Computed values

Sr3BSbO3 (space group P63/mmc); DFT (r2SCAN); a-axis lattice constant 5.345 Å; c-axis lattice parameter 13.67 Å
RuPt4 (space group I4/m), neutral interstitial H, 30-atom cell; r²SCAN+SOC; density of states N(E) averaged over approximately EF ± 0.4 eV 1.200 states/eV per atom
RhAg2F8 (space group C2/m); DFT-PBEsol; a-axis lattice constant 9.656 Å; length of lattice vector b 7.426 Å; c-axis lattice parameter 4.371 Å; volumetric mass density 4.993 g/cm³; mean nearest-neighbor separation 1.992 Å; lattice angle β of the conventional cell 92.72 deg
GdCuIn(10-10) surface (space group P-62m), 19.2 Å film; DFT-PBEsol; mean nearest-neighbor separation 2.799 Å; film thickness (nucleus to nucleus) 17.77 Å; minimum distance between any two atoms 2.704 Å
Cu3TaS3Te (space group R3m), Zn at the Cu position, 1 in 12; SG4; calculated largest spacing between adjacent energy levels near the Fermi level 1.319 eV; calculated HOMO-LUMO gap 0.000 eV
Cs3Cl2Br (space group P-3m1), O at the Cl position, 1 in 8; DFT (LDA); calculated largest spacing between adjacent energy levels near the Fermi level 3.041 eV; calculated HOMO-LUMO gap 0.104 eV
ScZr2In3 (space group Cmmm); DFT (r2SCAN); density of states N(E) averaged over approximately EF ± 0.2 eV 0.732 states/eV per atom
TaAu5(110) surface (space group P4/mmm), 8.2 Å film; r²SCAN+SOC; density of states N(E) averaged over approximately EF ± 0.2 eV 0.536 states/eV per atom
ScInSe2 (space group R3m); hybrid DFT (HSE06); calculated VBM–CBM gap 0.52 eV
Cd2Hg2ZnTe5 (space group I-4m2); DFT-PBEsol; E_form -0.28 eV atom⁻¹
WRu (space group Pmma); DFT (r2SCAN); a-axis lattice constant 4.409 Å; length of lattice vector b 2.830 Å; c-axis lattice parameter 4.738 Å; volumetric mass density 16.00 g/cm³; mean nearest-neighbor separation 2.685 Å; Ru–neighbour distance averaged over the 12 closest atoms 2.759 Å
CaZrO3 (space group Cmcm); HISS; calculated VBM–CBM gap 5.46 eV
V10Co (space group C2/m); DFT (r2SCAN); atomic volume 12.9 Å³/atom
A15 Mo3Al; SCAN; density of states N(E) averaged over approximately EF ± 0.4 eV 0.432 states/eV per atom
TaAgS2 (space group P63/mmc); r²SCAN+rVV10; calculated HOMO-LUMO gap 0.000 eV
Sc3TaNb2C6(010) surface (space group C2/m), 4.8 Å film; DFT-PBEsol; density of states N(E) averaged over approximately EF ± 0.2 eV 0.501 states/eV per atom
monoclinic Y2O3 (space group C2/m), Si substituting for O (site 3 of 5), 1 in 27; DFT-PBEsol; energy of substitution 10.14 eV
NbRu2Fe (space group P4/mmm); DFT (LDA); density of states N(E) averaged over approximately EF ± 0.2 eV 0.928 states/eV per atom; mean Fermi speed 2.851 10⁵ m/s; spin polarisation of the electronic states near the Fermi level -44.56 %; largest atomic spin magnetic moment 2.888 μB
TaNb2Mo3 (space group Amm2), (110) surface, 7.8 Å film; HSE12s (remark: doubtful: it includes the strain energy of another functional's geometry); surface energy 3.17 J/m^2
SrAg2Te2(11-20) surface (space group P-3m1), 9.3 Å film; DFT (r2SCAN); conduction band minimum below the vacuum level 2.92 eV
SrLaAg2Ge2 (space group P-3m1), neutral La vacancy, 24-atom cell; hybrid DFT (HSE06); density of states N(E) averaged over approximately EF ± 0.4 eV 0.420 states/eV per atom
Mg5STe4(100) surface (space group I-4m2), 6.7 Å film; DFT (r2SCAN) (remark: doubtful: the cells may differ in a second way, such as a distortion that only some of them made, so their differences needn't come from the stated change); surface energy 0.43 J/m^2
La5Pd5Zn2 (space group C2/m); HSEsol; density of states N(E) averaged over approximately EF ± 0.4 eV 0.517 states/eV per atom
Cs2MnSe2 (space group Ibam); r²SCAN50 (remark: not the ground state); calculated largest spacing between adjacent energy levels near the Fermi level 5.209 eV; calculated HOMO-LUMO gap 5.209 eV; largest atomic spin magnetic moment 4.605 μB
Ba3SrBi2S (space group Immm); PET-OMat-S (machine-learned potential); atomic volume 43.5 Å³/atom
In4AlAs2Sb3(100) surface (space group Imm2), 8.9 Å film; DFT (LDA) (remark: doubtful: it includes the strain energy of another functional's geometry); surface energy 0.59 J/m^2
CaAu4Ag2 (space group I4/mmm), neutral Ag interstitial, 28-atom cell; DFT-PBEsol; density of states N(E) averaged over approximately EF ± 0.4 eV 0.306 states/eV per atom
Rb2AgNbS4(100) surface (space group Fddd), 5.8 Å film; HSE12; conduction band minimum below the vacuum level 3.08 eV
BaPt4In6 (space group I-42m); PET-MAD-S 1.6 (machine-learned potential) (remark: without LO-TO splitting); highest phonon wavenumber at q = 0 (without LO–TO splitting) 202 1/cm
Fe5Pt4Pd(110) surface (space group P4/mmm), 5.7 Å film; PET-OMat-S (machine-learned potential); surface energy 2.13 J/m^2
Zn6S5Se(100) surface (space group C2), 17.2 Å film; HSE12; ionization potential (IP) 6.82 eV
Au6Ag2In (space group C2/m), (100) surface, 8.7 Å film; DFT (r2SCAN); mean nearest-neighbor separation 2.802 Å; film thickness (nucleus to nucleus) 7.210 Å; minimum distance between any two atoms 2.761 Å